DFT results

With PET-OMat-S (machine-learned potential), we obtain for AgCu4PdSn2 intermetallic [Pmm2, orthorhombic] a Hill shear modulus of 37.89 GPa, a Hill-averaged Young's modulus of 101.3 GPa, a ν_VRH of 0.336, a polycrystalline P-wave velocity of 4.045 km/s, an isotropic aggregate VS of 2.009 km/s and a θD from elastic constants of 268.6 K. Calculations on the samarium gold germanide SmAu2Ge2 [I4/mmm, tetragonal] with PBEsol yield an E_form of -0.57 eV per atom. With TPSS, we obtain for Ru3Ag2Cu2 intermetallic [I4mm, tetragonal] an average DOS within approximately ±0.2 eV of the Fermi level of 0.989 states/eV per atom. With TM, we obtain for the yttrium chromium aluminum oxide YCr2AlO6 [R3, rhombohedral] (R3 order with 62% unlike pairs) (remark: not the ground state) a max. atomic spin moment ms of 2.830 μB. With HSE06+D3, we obtain for W2TiS5Te [Cm, monoclinic] (-1% biaxial strain in the (001) plane) a first-shell Te bond distance (max.) of 2.789 Å and an out-of-plane strain normal to (001) of 0.763 %. Calculations on TiMo2Si3Ge3 [C2, monoclinic] (+2.4% uniaxial strain along [010], other dimensions held) with r²SCAN yield an average DOS within approximately ±0.2 eV of the Fermi level of 0.339 states/eV per atom, an energy relative to the unstrained structure of 7.864 meV/atom and a uniaxial stress (+ tensile, − compressive) of 7.018 GPa. With PBEsol, we obtain for CuInSnTeSe3 [P1, triclinic] (-2.4% uniaxial strain along [010]) an energy relative to the unstrained structure of 1.377 meV/atom and a uniaxial stress (+ tensile, − compressive) of -0.617 GPa. With PBEsol, we obtain for ordered Mg0.25Zn0.75S0.25Te0.75 [Amm2, orthorhombic] a calculated Eg^dir of 0.429 eV. With r²SCAN, we obtain for BaSe2S [P-421m, tetragonal] a calculated Eg^dir of 1.384 eV. With LDA, we obtain for NbMoCu3Al3 intermetallic [Pmm2, orthorhombic] (+1.2% uniaxial strain along [001]) a calculated band gap Eg of 0.00 eV. With r²SCAN, we obtain for LaSb [P4/mmm] a ΔE (vs. Pm-3m phase) of -14.94 meV/atom. With PBEsol, we obtain for the thulium lead germanide Tm3PbGe [Pm-3m, cubic] a density of 8.376 g/cm3, a mean NN distance of 2.914 Å, a lattice parameter a of 5.383 Å and an average distance from the Ge site to its 6 nearest neighbors of 2.691 Å. Calculations on Sc2NiCu2 intermetallic [I4/mmm, tetragonal] with MACE-MPA-0 (machine-learned potential) (remark: without LO-TO splitting) yield a maximum zone-center phonon frequency (no LO-TO splitting) of 206 cm^-1. With PBEsol, we obtain for ordered EuZnGe0.5Sn0.5 [P-6m2, hexagonal] a bulk elastic modulus of 51 GPa. With TASK, we obtain for ordered Ge3Sn0.5Si1.5C3 [Pm, monoclinic] (-1% biaxial strain in the (001) plane) (remark: doubtful) a directionally averaged hole effective mass (harmonic mean) of 0.457 m₀. With HSE06, we obtain for Sr6TeS4Se [C2/m, monoclinic] (at 1 GPa) a first-shell S bond distance (max.) of 3.111 Å and a relative volume change of -2.054 %.